crystal, space group, system, functional, remark, result
ZrAs2Te, Pm, -, r²SCAN+rVV10, -, vacuum potential jump across the isolated layer 0.39 eV; geometric thickness of one layer (without vdW radii) 3.65 Å; layer strain upon isolation from the bulk 0.0 %; repeat distance per layer in the bulk 7.19 Å; shortest interatomic distance between layers 4.02 Å
LiBa2Cu3O6(001) surface, Fmmm, half a layer of Ba termination above 2 O, r2SCAN, -, outward displacement of the outermost Ba atoms relative to the slab centre -0.22 Å
Tl2AlF5(100) surface, Cmcm, "half a layer of Tl termination above F, from the bulk band edges", r2SCAN, -, IP 6.3 eV
Cd5SeS4, R3m, "(01-120) surface, ending in Cd5SeS4 over Cd5SeS4", r²SCAN+rVV10, -, γ_avg 0.55 J m⁻²; average isotropic surface stress (positive = tensile) 0.2 N/m
LaPtGa2Al4(001) surface, P4/mmm, half a layer of La termination above Ga, r2SCAN, -, work function Φ 3.2 eV
CaB2C2, I4/mcm, La-on-Ca substitution, HSE06, -, (+1/0) level relative to the valence band maximum 0.97 eV; (+1/0) level's depth below the conduction band minimum 0.03 eV
CaCuP, P63/mmc, P vacancy, HSE06, further charges may be stable, (+1/0) level relative to the valence band maximum 0.38 eV; (+1/0) level's depth below the conduction band minimum 0.04 eV
bismuth copper oxyselenide (BiCuOSe), P4/nmm, Pb-on-Bi substitution, r²SCAN with HSE06 band edges, -, (0/−1) level relative to the valence band maximum 0.00 eV; (0/−1) level's depth below the conduction band minimum 1.13 eV
Zn2AlO2N, Cmc21, C on N's site, HSE06, further charges may be stable, (+1/0) level relative to the valence band maximum 1.02 eV; (+1/0) level's depth below the conduction band minimum 2.29 eV; (0/−1) level relative to the valence band maximum 2.09 eV; (0/−1) level's depth below the conduction band minimum 1.22 eV
cubic indium oxide, -, Cu interstitial, HSE06, -, (+2/+1) level relative to the valence band maximum 1.46 eV; (+2/+1) level's depth below the conduction band minimum 1.13 eV; (+1/0) level relative to the valence band maximum 2.57 eV; (+1/0) level's depth below the conduction band minimum 0.03 eV
chalcopyrite zinc tin nitride, -, vacancy on the N sublattice, r²SCAN with HSE06 band edges, -, (+1/0) level's depth below the conduction band minimum 0.01 eV
thallium(I) arsenate (Tl3AsO4), P6_3, "(10-10) slab, Tl termination above O and Tl", r2SCAN, -, outward displacement of the outermost Tl atoms relative to the slab centre -0.16 Å
Sn2O(SO4), P-421c, "O vacancy, site 8e at 0.16 0.72 0.01, in the growth that favours it most", r²SCAN with HSE06 band edges, "further charges may be stable; From another starting structure this defect rearranged the whole cell, so a lower form exists, its energies are upper limits, and its levels may be wrong", formation energy ΔEf with the Fermi level at the center of the bandgap 0.95 eV
Tl2NiI4Br2, C2/m, -, HSE06, -, calculated energy band gap of an isolated layer 0.38 eV
samarium ditelluride (SmTe2), P4/nmm, "(100) slab, half a layer of SmTe2 termination above SmTe2", r²SCAN+rVV10, -, surface energy per unit area 0.7 J m⁻²
La3Pd5Si(011) surface, Imma, half a layer of Pd termination above LaPd2, r2SCAN, -, outward displacement of the outermost Pd atoms relative to the slab centre -0.37 Å